Measurements on Bi2Te3 (R-3m) find an ionisation energy of 5.3 eV (photoemission threshold). With r²SCAN+rVV10, we obtain for a (001)-oriented Bi₂Te₃ surface (space group C2/m, No. 12) (terminated by 2 Te, with Bi beneath, from the bulk band edges) an E_vac − E_VBM of 5.17 eV. With DFT-r2SCAN, we obtain for the (101) surface of BaCu5AgP2 (space group P4/mmm) (ending in P over Cu) a work function Φ of 3.89 eV. With DFT-r2SCAN, we obtain for Y₃AlO₆ (space group Cmc2₁, No. 36) a nearest-neighbour bond length d(Al–O) of 1.77 angstrom and a nearest-neighbour bond length d(Y–O) of 2.18 angstrom. Calculations on the (001) surface of BeZnSi2P4 (space group I-4) (ending in half a plane of P over BeSi, from the bulk band edges) with DFT-r2SCAN yield an EA of 4.51 eV. Calculations on TlAg₂RuBr₈ (space group P2/m, No. 10) with r²SCAN+rVV10 yield an atomic volume of 27.6 Å³ per atom. Calculations on a (001)-oriented BaTi₂O₅ surface (space group C2/m, No. 12) (terminated by a half layer of Ba, with O beneath) with DFT-r2SCAN yield a γ_surf of 0.77 J/m2. With DD-RSH-CAM, we obtain for the V_Se defect in La₄N₂Se₃ (space group C2/c, No. 15) (Wyck. 4e, frac. coords [0, 0.4, 0.25]) (remark: further charges may be stable) an ε(2+/+) − Ev of 1.88 eV, an Ec − ε(2+/+) of 0.72 eV, an ε(+/0) − Ev of 2.57 eV and an Ec − ε(+/0) of 0.03 eV. Calculations on the (11-20) surface of skutterudite Co2Ge3S3 (space group R-3) (ending in Ge2S2 over Co4Ge2S2, from the bulk band edges) with DFT-HSE06 yield an EA of 3.76 eV.